When trigonal BaCuO₆Te in No. 149 is calculated with r2SCAN+D3(BJ), the density of states within about 0.4 eV of the Fermi level is 0.462 states/eV per atom.